First-principles data

[PBEsol on rescaled r2SCAN geometries] an extra O atom in amorphous NbN, in one cell, at the most stable site, with nearby atoms Nb 2.09, Nb 2.17, Nb 2.19, Nb 2.26, Nb 2.35 Å away, without zero-point energy (remark: not checked against measurements; a cell of the glass isn't fully settled; a learned potential made the glass): solution energy per atom at the most stable site relative to triplet O₂ gas = -4.03 eV
[r²SCAN] additional F atom in a-Ti₄₇N₃₃O₂₀, before zero-point correction, for one supercell, atom in its lowest-energy position 2.07 Å, 2.15 Å and 2.17 Å from three nearby Ti atoms (remark: not checked against measurements; the glass itself settled at a site, which makes this unsure; a most stable site has a host atom moved to another place, and a lower one may have been missed; a learned potential made the glass): energy change per atom on dissolving from F₂ gas into the most stable site = -5.07 eV
[PBEsol on rescaled r2SCAN geometries] additional O atom in a-WN, one cell, deepest site, neighbors: W (2.05 Å), W (2.05 Å), W (2.15 Å), W (2.21 Å), ZPE excluded (remark: not checked against measurements; a learned potential made the glass): solution energy per atom at the most stable site relative to triplet O₂ gas = -2.64 eV
[RPBE on rescaled r2SCAN geometries] additional F atom in a-W₂C, in one cell, at the most stable site, with nearby atoms W 2.21, W 2.25, W 2.39, C 2.50, W 2.62, W 2.79 Å away, without zero-point energy (remark: not checked against measurements; a most stable site has a host atom moved to another place, and a lower one may have been missed; a learned potential made the glass): energy change per atom on dissolving from F₂ gas into the most stable site = -1.15 eV
[PBEsol on rescaled r2SCAN geometries] additional Cl atom in a-Ti₃₅Si₂₂N₄₃, one cell, deepest site, neighbors: Ti (2.45 Å), Ti (2.55 Å), Ti (2.61 Å), Ti (2.70 Å), ZPE excluded (remark: not checked against measurements; a site's energy may be too low, if the glass itself settled; a most stable site has a host atom moved to another place, and a lower one may have been missed; a learned potential made the glass): energy change per atom on dissolving from Cl₂ gas into the most stable site = -1.25 eV